{"compound": "alpha-quartz SiO2", "space_group": "P3221", "system": "Ga on Si's site next to Ge on Si's site, charge +1, spin 1, about C1 symmetry, nucleus: O with 2 Si at 1.59 to 1.64 Å, 4.88 Å from the atom with the most spin", "method": "PBEsol on HSE06 geometries", "remark": "not a gapped ground state in this method", "isotropic ¹⁷O HFCC [MHz]": -0.63, "anisotropic part b of the ¹⁷O hyperfine interaction (A∥ = a_iso + 2b) [MHz]": -6.25, "nuclear quadrupole coupling constant of ¹⁷O [MHz]": -4.74, "Voronoi spin population of the atom [electrons]": 0.077}